Computed values

Compound; Symmetry; Theory; Result; measured
dhcp palladium; -; PBE; "near-Fermi-level density of states (DOS, window half-width ≈ 0.2 eV) 2.298 states/eV per atom; mean Fermi velocity ⟨v_F⟩ 2.211 10⁵ m/s; Hill-averaged shear modulus G_H 40.64 GPa; Young's modulus E in the Hill approximation 113.0 GPa; elastic stiffness c11 228.5 GPa; elastic stiffness c12 158.0 GPa"; Pd (Fm-3m): shear modulus = 50 GPa, Young's modulus = 117 GPa (99.5% purity)
LaMn2Ge2C; P4/mmm; PBE; "a 3.981 angstrom; lattice parameter c 5.620 angstrom; calculated density 7.571 g/cm³; average nearest-neighbour interatomic distance 2.293 angstrom"; -